DFT results

According to r²SCAN, an O vacancy with one H 2.3 Å away (charge 0; as H on metal; the missing O was bonded to 1 Ga and 2 Zn; the metals nearest to the vacant site are Ga at 1.7 Å, Zn at 1.8 Å, Zn at 2.2 Å, Zn at 2.6 Å and Ga at 3.2 Å) in amorphous indium gallium zinc oxide with an atomic ratio of In:Ga:Zn = 1:3:6 (remark: not checked against measurements; a learned potential made the glass; this form is never the stable one in HSE06) has a standard deviation of the whole ESR pattern from In, Ga and H hyperfine splittings of 92.2 mT, a standard deviation of the whole ESR pattern from In, Ga and H hyperfine splittings (without the nucleus that adds most) of 12.2 mT and a participation ratio of the spin (as a share of a cell of about 150 atoms) of 0.043.
At the HSE06 on r²SCAN geometries level, an O vacancy holding one H (charge 0; as H on metal; the missing O was bonded to 3 In; nearest metals In at 1.8 Å, In at 2.0 Å, In at 2.2 Å, Zn at 3.1 Å and Zn at 3.3 Å) in low-density amorphous InGaZnO4 (4.75 g/cm³) (remark: not checked against measurements; a learned potential made the glass; it may ionize in a larger cell; this form is never the stable one in HSE06) shows a standard deviation of the whole ESR pattern from In, Ga and H hyperfine splittings of 327.1 mT, a standard deviation of the whole ESR pattern from In, Ga and H hyperfine splittings (without the nucleus that adds most) of 163.9 mT and a participation ratio of the spin (as a share of a cell of about 170 atoms) of 0.047.